{"compound": "the gas-phase reaction CH3CHNH → CH3CN + H2", "method": "optB88-vdW//PBE0-D3(BJ)", "remark": "not checked against measurements", "enthalpy of reaction at 298 K [kJ mol⁻¹]": 32.9}
{"compound": "bare CoSi2(111), ending in a Si-Co-Si trilayer", "system": "surface Co atom (bonded to 6 Si, and to C and Al of the adsorbate; 0.1 Å below the adsorbate-free surface's top heavy atom) beside intact adsorbed AlMe3, coverage 0.91 per nm²", "method": "r²SCAN+rVV10", "remark": "at best metastable, as a reacted form is lower", "shortest Co–Si bond length [Å]": 2.26, "d_max(Co–Si) [Å]": 2.50, "length of the Co-C bond to the adsorbed species [Å]": 2.14, "length of the Co-Al bond to the adsorbed species [Å]": 2.67}
{"compound": "TiSi", "space_group": "Pnma", "system": "random distribution of Si on the Ti sublattice, c = 12.0/100 per lattice site, or 24% relative to Ti sites only", "method": "LDA on PBEsol geometries", "remark": "the lattice partly rebuilt itself on relaxing", "DOS at EF [states/(eV atom)]": 0.52}
{"compound": "RuAl", "space_group": "Pm-3m", "system": "freestanding 1.56-nm-diameter nanowire oriented along the [111] direction, 74-atom Al37Ru37 repeat unit, axial transport at 300 K", "method": "PBEsol on rescaled r²SCAN geometries", "remark": "not checked against measurements; functionals differ widely on its moments; the k-mesh may miscount a channel", "ballistic conductance [G₀]": 12.1, "ballistic conductance normalised to cross-sectional area [×10¹⁵ S/m²]": 0.494, "ballistic G/A as a fraction of the bulk value": 0.355, "conductivity relative to bulk at the same constant relaxation time": 0.127}
{"compound": "hydrogen interstitial (H_i) in amorphous In-Ga oxide with In:Ga = 1:2", "system": "180-atom model no. 3, EF = E_CBM, chemical potential from ½H2", "method": "r2SCAN", "remark": "a learned potential made the glass; not checked against measurements", "formation energy of the energetically most favourable site, charge +1 [eV]": -0.88, "formation energy of the charge -1 defect at its most stable site, with only hydrides counted in the -1 state [eV]": 0.85, "defect formation energy at the lowest-energy site (q = -1, OH beside two trapped electrons) [eV]": 0.69}
{"compound": "clean Cu(111)", "system": "inhibitor layer of FC6H4NH2 (bound by FC6H4NH2 → C6H5NF* + ½ H2), 1.48 nm² supercell", "method": "optB88-vdW//r²SCAN+rVV10", "remark": "r2SCAN+rVV10 missed its lab check on layers' densities and losses; the full layer is unfavourable at 200 °C and 100 Pa", "coverage-dependent reaction energy per added molecule (4.7 to 5.4 molecules per nm²) [eV]": -0.08, "coverage-dependent reaction energy per added molecule (5.4 to 6.1 molecules per nm²) [eV]": 4.67}
{"compound": "gas-phase reaction Ru(CO)5 → Ru(CO)4 + CO", "method": "rev-vdW-DF2//PBE0-D3(BJ)", "remark": "the same calculation in ωB97M-V missed its lab check", "enthalpy of reaction at 298 K [kJ mol⁻¹]": 133.8}
{"compound": "the gas-phase reaction SeH(nPr) → Se + C3H8", "method": "ωB97M-V//PBE0-D3(BJ)", "remark": "not checked against measurements", "enthalpy of reaction at 298 K [kJ mol⁻¹]": 147.8, "G(products) − G(reactants) at 298 K and 1 bar [kJ mol⁻¹]": 115, "G(products) − G(reactants) at 500 K and 1 bar [kJ mol⁻¹]": 93, "G(products) − G(reactants) at 700 K and 1 bar [kJ mol⁻¹]": 71}
{"compound": "Pd5GaP", "space_group": "P4/mmm", "system": "r2SCAN-optimized geometry", "method": "PBEsol + Boltzmann transport with a constant mean free path", "remark": "the same calculation in r2SCAN missed its lab check; the lattice has imaginary phonons at 295 K in one or more functionals; the mean Hall coefficient's sign depends on the scattering that is assumed", "low-field Hall coefficient R0 for H ∥ a at T = 295 K [×10⁻¹⁰ m³/C]": -3.65, "normal Hall coefficient at 295 K in a weak magnetic field parallel to c (negative for n-type conduction) [×10⁻¹⁰ m³/C]": -1.95, "295 K ordinary Hall coeff. (low field, avg. over directions, − for electrons, + for holes) [×10⁻¹⁰ m³/C]": -3.08}
{"compound": "clean Mo(110)", "system": "reaction MoCl5 → MoCl5* (between the inhibitors) at a full inhibitor layer of butanethiol (bound by BuSH → C4H9S* + ½ H2; 5.9 per nm²), 1.54 nm² supercell", "method": "optB88-vdW//r²SCAN+rVV10", "remark": "not checked against measurements; the inhibitors move aside, over an unknown barrier; the top may be a constrained point on the way into the layer", "transition-state energy relative to the separated reactants [eV]": 1.51}
{"compound": "wurtzite AlN", "space_group": "P63mc", "system": "magnesium replacing aluminum (Mg_Al), N_defect = 1e20 cm^-3, charge state -1, free-carrier scattering omitted", "method": "PBEsol (partly with r²SCAN force constants) + T-matrix and Boltzmann transport", "remark": "the same calculation in r2SCAN missed its lab check on dopants that give free carriers; the defect's scattering is probably a little low", "average phonon-defect scattering rate at 2 THz due to force-constant changes only [ns⁻¹]": 0.093, "average phonon-defect scattering rate at 3 THz due to force-constant changes only [ns⁻¹]": 0.51, "average phonon-defect scattering rate at 4 THz due to force-constant changes only [ns⁻¹]": 1.9, "average phonon-defect scattering rate at 6 THz due to force-constant changes only [ns⁻¹]": 32, "average phonon-defect scattering rate at 8 THz due to force-constant changes only [ns⁻¹]": 39, "average phonon-defect scattering rate at 12 THz due to force-constant changes only [ns⁻¹]": 30}
{"compound": "amorphous Si3N4 with 4.3 NH2 and 4.3 NH per nm²", "system": "reaction N-H* + Hf(MeCp)2Me(OMe) → N-Hf(MeCp)2(OMe)* + CH4 (Hf(MeCp)2Me(OMe) = methoxo(methyl)bis(methylcyclopentadienyl)hafnium) at a full inhibitor layer of acetylacetone (enol) (bound by Hacac + NH2* → C5H7O2* + NH3; 3.4 per nm²), less one molecule per cell,, 1.16 nm² cell", "method": "rev-vdW-DF2//r²SCAN+rVV10", "remark": "not checked against measurements; an unconfirmed saddle; its edge-sharing tetrahedra may be unusually reactive; one patch of a glass that a learned potential made; the slab has a lower form", "transition-state energy relative to the separated reactants [eV]": 1.41, "reaction barrier from the adsorbed state [eV]": 2.21, "ΔETS, inhibited minus uninhibited surface, each at its best site [eV]": 1.23}